Computed values

D019 SnTi3 (P63/mmc) | DFT-PBEsol | formation energy per atom -0.36 eV per atom
orthorhombic SnO2 (Pnma) | MS-B86bl | formation energy per atom -1.40 eV per atom; vs observed: SnO2 (tetragonal, P42/mnm): formation enthalpy = -2.006 eV/atom (298 K)
trigonal Zn2CaO3 (P31m) | SOGGA | formation energy per atom -1.85 eV per atom
Y2Ni4Ge2SbAs (Amm2) | PET-OMat-S (machine-learned potential) | formation energy per atom -0.68 eV per atom